* Sc₂SnSe₂S₂ (space group Cm): SOGGA energy of mixing from Sc2SnSe4 and Sc2SnS4 in the C2/m structure 0.081 meV/atom
* Y₂IrCuC (space group P4/mmm): PET-OMat-S (machine-learned potential) bulk modulus 116 GPa
* Mg₃Zn₂Se₂Te₃ (space group R3m): DFT (r2SCAN) calculated smallest direct gap 1.398 eV
* CaAg2Ge2 (space group I4/mmm): DFT (r2SCAN) density 6.539 g/cm³, mean distance to the nearest neighbour 2.673 Å, lattice constant a 4.316 Å, lattice constant c 10.94 Å, mean distance from the Ag site to its 4 nearest neighbours 2.650 Å [measured: a = 4.33, c = 10.93 Å (ThCr2Si2 type)]
* Hf₂PtSe₄Te₂ (space group Cm): r2SCAN+D3(BJ) hole mass (harmonic mean over directions) 0.242 m_e
* BaMg2Cu2 (space group I4/mmm): r2SCAN+SOC formation energy -0.01 eV per atom
* KHfF₅ (space group Immm): BLYP+U lowest optical phonon at the zone centre (negative if imaginary) 43.91 cm⁻¹, mean electronic relative permittivity 1.858, long-wavelength refractive index (mean over directions) 1.363
* Mn₂CoNi₉ (space group P-3m1): DFT (r2SCAN) net magnetic moment 1.31 μB per atom
* Pb₃Ga₂O₆ (space group I4/mmm): DFT (r2SCAN) mean electron effective mass 0.42 electron masses
* Sr2NaLaIr (space group P4/mmm): DFT (r2SCAN) density of states within about 0.2 eV of the Fermi level 0.591 states/eV per atom, Drude plasma energy (mean over directions) 2.917 eV, Drude plasma energy (in the basal plane) 2.924 eV, Drude plasma energy (along c) 2.903 eV, resistivity times mean free path, ρλ (mean over directions) 29.06 10⁻¹⁶ Ω m², resistivity times mean free path, ρλ (in the basal plane) 28.55 10⁻¹⁶ Ω m²
* germanium ditelluride (space group P4₂/mnm): hybrid DFT (HSE06) calculated band gap 0.00 eV [measured: GeTe2 (amorphous): optical gap 0.85 eV (film, as-deposited, 100 nm thick, Tauc plot)]
* Ti4AlC2Se (space group P-6m2): HSE12 calculated band gap 0.00 eV